First-principles data

## asymmetric 40.5° grain boundary (5 -14 3)/(-5 -13 6) (Σ23) in bcc Mo
r²SCAN results
excess volume per area: 0.23 Å
shortest Mo-Mo distance: 2.42 Å

## the Li-rich antiphase boundary on (1 0 0) with displacement vector 1/2[1 -1 0] in L12 Al3Li
r²SCAN results
excess volume per area (against the perfect crystal with as many atoms): -0.03 Å
shortest Li-Li distance: 2.87 Å
shortest Li-Al distance: 2.78 Å
shortest Al-Al distance: 2.79 Å

## superlattice extrinsic stacking fault on (1 1 1) with displacement vector 1/3[-1 -1 2] on each of two planes in L12 Al3Sc
r²SCAN results
excess volume per area: -0.09 Å
shortest Al-Al distance: 2.75 Å
shortest Al-Sc distance: 2.86 Å
shortest Sc-Sc distance: 4.07 Å

## asymmetric 35.4° grain boundary (1 -4 1)/(-11 -4 5) (Σ27) in L12 Al3Lu
r²SCAN results
excess volume per area: 0.46 Å
shortest Al-Al distance: 2.54 Å
shortest Al-Lu distance: 2.75 Å
shortest Lu-Lu distance: 3.16 Å

## the asymmetric 49.1° tilt grain boundary about [111], (0 1 -1)/(-4 5 -1) in fcc Cu
r²SCAN results
excess volume per area: 0.22 Å
shortest Cu-Cu distance: 2.29 Å

## asymmetric 35.4° grain boundary (1 -4 1)/(-11 -4 5) (Σ27) in bcc Ta
r²SCAN results
excess volume per area: 0.19 Å
shortest Ta-Ta distance: 2.61 Å

## the asymmetric 67° grain boundary (-4 7 -1)/(1 -6 13) in C11b WSi2
r²SCAN results
excess volume per area: 0.29 Å
shortest Si-Si distance: 2.27 Å
shortest Si-W distance: 2.32 Å
shortest W-W distance: 2.96 Å

## asymmetric 61.9° grain boundary (1 -5 5)/(-7 -1 1) (Σ17) in fcc Rh
r²SCAN results
excess volume per area: 0.18 Å
shortest Rh-Rh distance: 2.51 Å

## asymmetric 33.6° grain boundary (-2 -13 5)/(-3 -3 2) (Σ33) in fcc Al
r²SCAN results
excess volume per area: 0.57 Å
shortest Al-Al distance: 2.58 Å

## the asymmetric 48.6° grain boundary (2 -5 0)/(-14 -1 8) (Σ87) in fluorite CoSi2
r²SCAN results
remark: without spin, though a magnetic state lies lower
excess volume per area: 0.15 Å
shortest Si-Si distance: 2.30 Å
shortest Si-Co distance: 2.17 Å
shortest Co-Co distance: 2.48 Å

## asymmetric 52.2° grain boundary (5 -11 3)/(-5 -9 7) (Σ31) in fcc Ir
r²SCAN results
excess volume per area: 0.33 Å
shortest Ir-Ir distance: 2.52 Å

## ~[0.67 -0.67 0.5] fault (initially a 1/2[1 -1 1](1 1 0) APB) in IrAl (CsCl structure)
r²SCAN results
remark: it slid to another displacement vector as it relaxed
excess volume per area: 0.19 Å
shortest Al-Al distance: 2.82 Å
shortest Al-Ir distance: 2.53 Å
shortest Ir-Ir distance: 2.92 Å

## asymmetric 60° grain boundary (0 -1 3)/(3 -2 3) in D023 Al3Zr
r²SCAN results
excess volume per area: 0.29 Å
shortest Al-Al distance: 2.46 Å
shortest Al-Zr distance: 2.72 Å
shortest Zr-Zr distance: 3.50 Å

## the asymmetric 70.5° tilt grain boundary about [110], (0 0 1)/(-2 2 1) in CsCl-type NiAl
r²SCAN results
excess volume per area: 0.26 Å
shortest Al-Al distance: 2.60 Å
shortest Al-Ni distance: 2.35 Å
shortest Ni-Ni distance: 2.43 Å

## asymmetric 52.2° grain boundary (3 -4 0)/(2 -11 10) (Σ75) in bcc W
r²SCAN results
excess volume per area: 0.27 Å
shortest W-W distance: 2.43 Å

## asymmetric 50.1° grain boundary (2 -3 0)/(-2 8 -7) (Σ39) in CsCl-type RhAl
r²SCAN results
excess volume per area: 0.47 Å
shortest Al-Al distance: 2.61 Å
shortest Al-Rh distance: 2.35 Å
shortest Rh-Rh distance: 2.59 Å

## asymmetric 44.4° grain boundary (1 -11 5)/(-1 -1 1) (Σ21) in CsCl-type RuAl
r²SCAN results
excess volume per area: 0.34 Å
shortest Al-Al distance: 2.55 Å
shortest Al-Ru distance: 2.32 Å
shortest Ru-Ru distance: 2.43 Å

## asymmetric 22.6° grain boundary (13 -11 3)/(7 13 -9) (Σ13) in fluorite NiSi2
r²SCAN results
excess volume per area: 0.36 Å
shortest Si-Si distance: 2.30 Å
shortest Si-Ni distance: 2.21 Å
shortest Ni-Ni distance: 2.63 Å